First-principles data

According to HSE, Ir2AuZn3 (P4/mmm, #123) has a density of electronic states g(E) within roughly 0.4 eV on either side of the Fermi level of 0.205 states/eV per atom.

At the mTASK level, Zr3Nb5C4N4 (P1, #1) shows a density of electronic states g(E) within roughly 0.4 eV on either side of the Fermi level of 0.274 states/eV per atom.

According to HSE12, IrRu4Ni3 (P2/m) has a density of electronic states g(E) within roughly 0.4 eV on either side of the Fermi level of 0.704 states/eV per atom.

According to r²SCAN+SOC, Ba2AuCuAs2 (P-6m2) has a density of electronic states g(E) within roughly 0.4 eV on either side of the Fermi level of 0.129 states/eV per atom.